Computed values

## Si0.5Ge0.5(100), with OH on each dimer's Si and H on its Ge, on alternate sides of the row, band of the bend of GeH bonded to three Si (2 modes per cell) at the reacting site after the step O-H* + HfCl4 → O-HfCl3* + HCl, 1.2 nm² cell
rev-vdW-DF2 results
remark: not checked against measurements; one random arrangement of the alloy; the product may have lower forms
infrared intensity (per cell, field normal to the surface): 0.8 km/mol

## amorphous InGaZnO4 cooled from the melt at 270 K/ps, Zn atom (bonded to 4 O; 3.91 Å from the defect) at an O vacancy holding one H (charge -1; as H on metal; the missing O was bonded to 1 In, 1 Ga and 2 Zn; nearest metals Ga at 1.7 Å, Zn at 1.9 Å, In at 2.1 Å, Zn at 2.2 Å and Zn at 3.4 Å)
LAK on r2SCAN geometries results
remark: such values missed their lab check; a learned potential made the glass; metals trap two of the electrons, and in HSE06 such forms are almost never as stable as charge +1; the sign means little, as η is near 1
quadrupole coupling C_Q of ⁶⁷Zn: 24.8 MHz

## additional manganese atom in the amorphous Si2N2O matrix, net charge 0, mean of per-cell minimum-energy sites
r2SCAN results
remark: this method missed its lab check; a learned potential made the glass; the guest binds to a flaw of the glass in some cells
distance from Mn to its nearest atom: 1.95 Å

## one adsorbed niobium atom at a step with a triangular microfacet (B type) on the (111) surface of rhodium
RPBE results
remark: the adatom is metastable, as it's lower once it enters or rearranges the surface
energy at the step's foot relative to the terrace: -0.707 eV

## Ge(100)-p(2×2) + 6.3 S/nm², adsorbed on the bare buckled-dimer surface, reaction H2S(g) → S(surface) + H2(g), 1.28 nm² supercell
r2SCAN+rVV10 results
remark: this method missed its lab check on metals; a rebuilt layer, which a real surface needn't reach
mean reaction energy (from zero up to this coverage): -1.03 eV

## Ge wet-etch step modeled by Ge-Ge cleavage of the Ge(GeH3)(OH)2-GeH3 cluster with F⁻(aq), plus 6 explicit H2O, etchant conc. 1 M, proceeding associatively
r2SCAN-D4/SMD//B3LYP-D4 results
remark: this method missed its lab check; the change with temperature is unreliable; ωB97M-V's barriers for Ge and SiGe are far above those from measured etch rates
log10 of the Eyring rate per bond in s⁻¹ (80 °C, 1 mol/L of etchant): -3.5

## Ru in Fm-3m, under [111] uniaxial compressive stress
r2SCAN results
remark: past the first instability in r2SCAN
transverse strain (perpendicular to the load and to [1-10], at 6% compressive strain): 1.4 %
transverse strain (perpendicular to the load and to [1-10], at 8% compressive strain): 2.1 %
transverse strain (perpendicular to the load and to [1-10], at 10% compressive strain): 3.0 %
transverse strain (perpendicular to the load and to [1-10], at 12% compressive strain): 4.0 %
transverse strain (perpendicular to the load and to [1-10], at 14% compressive strain): 5.5 %
transverse strain (perpendicular to the load and to [1-10], at 15% compressive strain): 6.5 %

## surface step HCl_ads → Cl_ads + H_ads on Mo3Si(110) (Si-terminated) with 8.9 C per nm² preadsorbed, supercell area of 1.35 nm²
rev-vdW-DF2 results
remark: this method missed its lab check on clean surfaces' barriers; the surface itself rearranges; may include a further rebuilding of the surface
activation barrier from the adsorbed reactant: 0.21 eV
reverse activation barrier from the separately adsorbed products: 1.91 eV

## alpha-quartz SiO2 in P3221, hafnium substitutional on silicon paired with a magnesium substitutional on silicon (Hf_{Si}–Mg_{Si}), global-minimum configuration found for each charge state
DD-r2SCAN results
remark: the supercell may bias an open shell's anisotropy; depends on the cell's size; not checked against measurements
slope of the formation energy with tensile biaxial strain in the (001) plane (charge -1, Fermi level at the valence band top): -181 meV/%
slope of the formation energy with tensile strain under uniaxial stress along [100] (charge -1, Fermi level at the valence band top, minimum over orientations): -127 meV/%
slope of the formation energy with tensile strain under uniaxial stress along [100] (charge -1, Fermi level at the valence band top, maximum over orientations): -46 meV/%

## reaction Cu(hfac)2(g) + 14 (CH3)2NNH2(g) → Cu(s) + 14 CH3NCH2(g) + 6 HCN(g) + 4 CO(g) + 13 H2(g) + 4 N2(g) + 12 HF(g), hfac: hexafluoroacetylacetonate
ωB97M-V with measured sublimation enthalpies results
remark: this method missed its lab check
reaction enthalpy at 298 K: 5.28 eV

## Si(100)-(2×1), with one H on each dimer atom, after adding 5.1 HF per nm², one impact of a neutral 25 eV Ar atom, normal incidence, aim point 0.1 Å from the highest-lying Si, line–atom distances 1.17 Å (H, 1.0 Å above top) and 1.29 Å (H, 0.5 Å above top), 0 K slab
r2SCAN+rVV10 on r2SCAN geometries results
remark: not checked against measurements; a longer run might end differently; one trajectory, not a mean
lasting energy change (of the relaxed slab and whatever left it, at rest, over the untouched slab and the free projectile): 2.49 eV

## a shorted capacitor of tetragonal (P4mm) BaTiO3 (001) between Ru(0001) electrodes, 11 cation planes thick, ending in TiO2, hcp Ru strained to fit the film, abrupt single-domain model, planes counted from the interface that the polarization points away from
r2SCAN+rVV10 results
remark: not checked against measurements
density of states at the Fermi level in cation plane 7: 0.33 per eV per cation
density of states at the Fermi level in cation plane 8: 0.0041 per eV per cation
density of states at the Fermi level in cation plane 9: 0.31 per eV per cation
density of states at the Fermi level in cation plane 10: 0.0073 per eV per cation
density of states at the Fermi level in cation plane 11: 0.31 per eV per cation

## rhombohedral LaAlO3 in R-3c, Ag on Al's site
r2SCAN results
Bader charge of the Ag atom (defect charge +2): 1.56 e
Bader charge of the Ag atom (defect charge +1): 1.42 e
Bader charge of the Ag atom (defect charge 0): 1.27 e
Bader charge of the Ag atom (defect charge -1): 1.01 e
Bader charge of the Ag atom (defect charge -2): 0.62 e

## abstraction reaction Zn(C2H5)2 + CH3 → Zn(C2H4)(C2H5) + CH4 in the gas phase
PW6B95-D3(BJ)//ωB97X-D3(BJ) results
remark: the same calculation in ωB97M-V missed its lab check on activation energies
activation enthalpy at 298 K (from separated reactants, doublet path): 30.5 kJ/mol

## Ga at the bcc Mo Σ9 (221)[1-10] symmetric tilt GB, segregation site: most compressed Mo, boundary area per solute atom = 0.89 nm²
r2SCAN results
remark: this method missed its lab check
segregation energy from a substitutional site in bulk Mo (negative if bound): -0.99 eV

## otherwise clean Ge(001)-(2×1) surface, reaction Cl* + H* → HCl(g) (recombinative desorption) at facing atoms of two dimer rows (Ge-Cl and Sn-H), 2.56 nm² supercell
transition-state theory on rev-vdW-DF2//r2SCAN+rVV10 results
remark: r2SCAN+rVV10 missed its lab check on barriers; the products lie above the transition state
log10 of the rate constant of crossing the barrier in s⁻¹ (300 °C): 6.2
log10 of the rate constant of crossing the barrier in s⁻¹ (400 °C): 7.2
log10 of the rate constant of crossing the barrier in s⁻¹ (500 °C): 8.0